1. InSc3O6 (#8): PBEsol conduction-band effective mass 0.62 m0
2. Na3BiSe3 (P213), at 2 GPa: PBE+D3(BJ) conduction-band effective mass 0.84 m0
3. B2AsSb (#160): PBEsol conduction-band effective mass 0.30 m0
4. InScO3 (#155), strained +0.75% in shear between [1-100] and [0001]: PBEsol conduction-band effective mass 0.34 m0
5. aluminum tantalate (#115): PBE (remark: doubtful) conduction-band effective mass 0.83 m0
6. brucite (MgH2O2): r2SCAN+rVV10 conduction-band effective mass 0.45 m0
7. Al4PAs3 (#25): PBEsol conduction-band effective mass 0.30 m0
8. pyrargyrite silver thioantimonite, at a pressure of 1 GPa: PBEsol conduction-band effective mass 0.40 m0